| Formula | Symmetry | Method | Remark | Energy of mixing ΔE<sub>mix</sub> (reference states: HfTiS<sub>2</sub>Se<sub>2</sub> and HfSnS<sub>2</sub>Se<sub>2</sub>, both in space group P2/m) [meV per atom] |
|---|---|---|---|---|
| Hf2TiSnS4Se4 | C2/m | SOGGA | doubtful: it includes the strain energy of another functional's geometry | 22.40 |